{"formula": "troilite (FeS)", "xc": "r2SCAN", "in-plane electron effective mass m*_ab [m₀]": 5.0, "electron effective mass along c [m₀]": 28}
{"formula": "BeZn3S4", "sg": "I-42m", "xc": "r2SCAN", "elastic shear modulus [GPa]": 42.2, "elastic modulus (E) [GPa]": 108, "Poisson's ratio (μ)": 0.28, "ρ [g cm⁻³]": 3.81, "incompressibility K [GPa]": 82.9, "universal anisotropy index A^U": 0.70}
{"formula": "Ga2ZnIr", "sg": "Cmcm", "xc": "r2SCAN", "mean imaginary dielectric constant ε₂ due to interband transitions at wavelengths of 800 to 2500 nm": 21}
{"formula": "BaCa2F6", "sg": "C2/m", "xc": "r2SCAN", "mean atomic volume [A^3/atom]": 19.2}
{"formula": "Pd6AgSe8", "sg": "R-3", "xc": "r2SCAN", "intensity reflection coefficient at 450 nm [%]": 52, "intensity reflection coefficient at 550 nm [%]": 55, "intensity reflection coefficient at 633 nm [%]": 54, "intensity reflection coefficient at 650 nm [%]": 54}
{"formula": "Cr2V2Ti", "sg": "Cmcm", "xc": "r2SCAN", "E_form [eV atom⁻¹]": 0.06}
{"formula": "Pr2O3", "sg": "Ia-3", "lab value": "density 6.32 g/cm³ (cubic, theoretical density)", "xc": "r2SCAN", "remark": "4f levels left out", "distance to the convex hull [meV/atom]": 0.0, "ρ [g cm⁻³]": 6.13}
{"formula": "BiIn2Pd8", "sg": "C2/m", "xc": "r2SCAN", "calculated SOC-corrected band gap [eV]": 0.00}